compound & space group & case & functional & defect formation enthalpy with the Fermi energy at midgap [eV] \\
\hline
TaTe4I & P-1, #2 & point defect v_I, in equilibrium with the phases into which the crystal would decompose & r²SCAN+rVV10 with HSE06 band edges & 0.34 \\